HSE06 on r2SCAN geometries predicts that a Ga atom (bonded to 4 O; 3.94 Å from the defect) at interstitial H (charge -1; as H on metal; nearest metals Ga at 1.8 Å, In at 2.0 Å, Zn at 2.5 Å, In at 3.1 Å and Ga at 3.2 Å) in amorphous In-Ga-Zn oxide (In:Ga:Zn = 2:1:1) (remark: such values missed their lab check; a learned potential made the glass; usually not the lowest form at this charge) has a C_Q(⁷¹Ga) of -16.2 MHz. r²SCAN gives the Mg–C complex (Mg_Ga–C_O) in beta-gallium oxide (C2/m, No. 12) (in its lowest form at each charge) (remark: the pair may not be bound; not checked against measurements) a relaxation volume (charge state -1, electron reservoir at the VBM) of 9.1 Å^3, a relaxation volume in charge state -1 with the Fermi level at the conduction band minimum of 1.9 Å^3, a rate of change of the formation energy with equibiaxial tensile strain in (001), charge -1, Fermi level at the top of the valence band of -308 meV/% and a strain derivative of the defect formation energy under uniaxial tension along [100], charge state -1, Fermi level at the VBM of -138 meV/%.